Formula  Space group  System  Functional  Remark  Magnetic moment per atom [μB per atom]
CuAsF5  C2/c, monoclinic  two-dimensional crystal, 2 layers  r2SCAN+D4  not the ground state  0.14
Gd2BiO2 (gadolinium bismuth oxide)  I4/mmm, tetragonal  (100)-oriented surface, 5.8 Å film  DFT (PBEsol)  -  2.82
YMn2Ge2 (yttrium manganese germanide)  I4/mmm, tetragonal  (100)-oriented surface, 7.8 Å film  BEEF-vdW  -  0.85
Mn2Hg5  -  (100) film, about 10 Å thick, with Cd for the outermost Hg  HSE06 hybrid DFT  -  1.22
intermetallic TiFe2Rh  -  thin film exposing the (110) face, about 8 Å thick  DFT-LDA  -  1.09
VMnRuZn  F-43m  (110) surface, 6.2 Å film  r2SCAN meta-GGA  doubtful  0.55
D019 Ni3In  -  (0001)-oriented surface, 6.2 Å film  r2SCAN meta-GGA  -  0.38
GdLa2O3  P-3m1  -  r2SCAN meta-GGA  -  1.12